Computed values

We ran r2SCAN+rVV10 on monoclinic HfMo2Ti2S5Se5 (Cm) and found that its mean distance from Hf to its 6 nearest neighbours is 2.611 Å and its mean distance from Mo to its 6 nearest neighbours is 2.517 Å.

When the (010) surface of Sr2Sc2O5 (C2/m) (8.2 Å film) is calculated with DFT (r2SCAN), the electron affinity is 1.03 eV.